Computed values

Crystal & Symmetry & Case & Method & Result & lab value \\
\hline
ScPa3N4 & P4/nmm & (001) surface & DFT-r2SCAN & specific surface energy 1.8 J/m^2 & - \\
ZrTaC2 (zirconium tantalum carbide) & I41/amd, no. 141 & - & DFT-r2SCAN & ρ 10.27 g cm⁻³; energy relative to competing phases 31 meV atom⁻¹; cohesive energy of the solid 8.09 eV/atom; electronic DOS g(E_F) 0.28 per eV per atom & - \\
Tb2Ge2O7 & P41212 & - & DFT-r2SCAN & shear elastic modulus 60 GPa; elastic modulus (E) 158 GPa & - \\
La6N5F & C2/c & - & DFT-r2SCAN & net spin moment 0.0 μB/atom & - \\
Ca3CdS4 (calcium cadmium sulfide) & Pm-3m, no. 221 & - & DFT-HSE06 & calculated minimum direct energy gap 1.48 eV & - \\
barium aluminate (BaAl2O4) & R-3m, no. 166 & - & DFT-r2SCAN & formation energy per atom -3.3 eV/atom & BaAl2O4 (hexagonal, P63): formation enthalpy -2324.2 kJ/mol (298 K) \\
intermetallic Th10Pt8Sn5 & P4/mbm, no. 127 & - & DFT-r2SCAN & formation energy per atom -1.1 eV/atom & - \\
HfWN2 (hafnium tungsten nitride) & P63/mmc, no. 194 & (10-15)-oriented surface & DFT-r2SCAN & work function 4.0 eV & - \\